[HSE06] V_N + 2H defect close to the Si3N4/Si(001) interface, 2.1 Å into the amorphous Si3N4 from interface 1 (remark: one site in one model; the defect moves or rebonds away from this site; not checked against measurements): binding energy (positive if bound) relative to 2 separate atoms of interstitial H 4.3 Å into the amorphous Si3N4 (Fermi level at the VBM of Si) = -0.91 eV